Simulation summary

## amorphous Al₂O₃ with 7.2 OH/nm², reaction [C6H5S]* + MoCl5 → Cl* + [C6H5S]MoCl4 at a full inhibitor layer of benzenethiol (bound by PhSH + OH* → C6H5S* + H2O; 2.7 per nm²), 1.11 nm² cell
HSE06-D3(BJ)//r2SCAN+rVV10 results
remark: not checked against measurements; in the adsorbed product the ligand only bridges to the surface; one patch of a glass that a learned potential made; the slab has a lower form
reaction energy (from the separated reactants to the adsorbed products): -1.79 eV